{"compound": "Ti2Ni", "space_group": "Fd-3m", "system": "(110) face", "method": "DFT-r2SCAN", "surface energy per unit area [J m⁻²]": 2.2}
{"compound": "FeSb3C8N8H20F24", "space_group": "P1", "system": "element: Fe", "method": "r2SCAN+rVV10, contact part", "B_hf at Fe (Fermi contact term) [T]": 13.7}